{"formula": "In3SbTe2", "sg": "Immm", "case": "at 1.5 GPa", "xc": "vdW-DF2", "mean atomic volume [Å3/atom]": 33.0}
{"formula": "In4NP2Sb", "sg": "P3m1", "xc": "PET-OMat-S (machine-learned potential)", "formation energy per atom [eV per atom]": 0.04}
{"formula": "K3CsSe2", "sg": "P-4m2", "xc": "TASK", "computed band-gap energy [eV]": 4.34}
{"formula": "KAlS2", "sg": "R-3m", "xc": "SCAN", "hole effective mass mh* harmonically averaged over directions [m0]": 0.778}
{"formula": "Hf2ZrLiN", "sg": "P4/mmm", "xc": "HSE06", "remark": "without LO-TO splitting", "top zone-centre optical mode [1/cm]": 580}
{"formula": "Nb2Ti", "sg": "Cmmm", "xc": "PET-OMat-S (machine-learned potential)", "remark": "without LO-TO splitting", "top zone-centre optical mode [1/cm]": 212}
{"formula": "ZnPt2Y", "sg": "P4/mmm", "xc": "HSE06", "mean atomic volume [Å3/atom]": 17.5}
{"formula": "Nb2Rh", "sg": "I4/mcm", "xc": "BEEF-vdW", "near-Fermi-level density of states (DOS, window half-width ≈ 0.2 eV) [states/eV per atom]": 0.866}
{"formula": "Ca3AuN", "sg": "Pm-3m", "xc": "r²SCAN", "remark": "without LO-TO splitting", "top zone-centre optical mode [1/cm]": 330}
{"formula": "InTi4C2Se", "sg": "P-6m2", "xc": "HSE12", "computed band-gap energy [eV]": 0.00}
{"formula": "Al5Mg", "sg": "P-62m", "xc": "HSE06", "remark": "doubtful: it includes the strain energy of another functional's geometry", "formation energy per atom [eV per atom]": 0.06}
{"formula": "Al5NAs4", "sg": "Imm2", "xc": "r²SCAN", "softest optical mode frequency at q = 0 (negative if unstable) [1/cm]": 80.22}
{"formula": "Al4CuCo", "sg": "R-3m", "xc": "MACE-MPA-0 (machine-learned potential)", "GH [GPa]": 41.99, "Young's modulus (Voigt–Reuss–Hill average) [GPa]": 110.2, "c11 [GPa]": 159.1, "c12 [GPa]": 68.03, "c13 [GPa]": 63.28, "c33 [GPa]": 171.7}
{"formula": "CoRhReSi", "sg": "F-43m", "xc": "PBEsol", "mean atomic volume [Å3/atom]": 12.8}
{"formula": "PbAl2Br6", "sg": "R3", "xc": "HSE06+D3", "remark": "without LO-TO splitting", "top zone-centre optical mode [1/cm]": 481}
{"formula": "In4As3Sb", "sg": "R3m", "xc": "r²SCAN", "lattice parameter a [Å]": 4.399, "length of lattice vector c [Å]": 43.16, "crystal density [g cm⁻³]": 5.549, "average distance from each atom to its closest neighbor [Å]": 2.665}